DFT results

| Formula | Space group | Case | Method | Result |
|---|---|---|---|---|
| orthorhombic ordered PbS$_{0.4}$Se$_{0.6}$ | #71 | (100) surface, slab thickness = 8.5 Å | HSEsol | computed smallest direct gap 1.700 eV |
| hexagonal Al$_2$Pd$_4$YCa | #187 | (11-20) surface, slab thickness = 6.5 Å | DFT (PBEsol) | surface energy 1.36 J/m2 |